First-principles data

[HSE06 on r²SCAN geometries] a-InGaZnO₄ at a low density of 5.53 g/cm³, Zn atom (neighbours O at 1.94, 2.04 and 2.06 Å; nearest metal Ga at 2.76 Å; 1.94 Å from the defect) at an O vacancy (charge +1; the missing O was bonded to 1 Ga and 2 Zn; nearest metals Ga at 1.6 Å, Zn at 1.9 Å, Ga at 3.0 Å, Zn at 3.2 Å and Ga at 3.7 Å) (remark: not checked against measurements; a learned potential made the glass; the isotropic part lacks core polarization; this form is never the stable one in HSE06): isotropic ⁶⁷Zn hyperfine coupling constant = 329 MHz, ⁶⁷Zn HFC tensor principal value of least magnitude = 318 MHz, intermediate-magnitude principal component of the zinc-67 hyperfine interaction = 320 MHz, largest-magnitude principal value of the ⁶⁷Zn hyperfine tensor = 350 MHz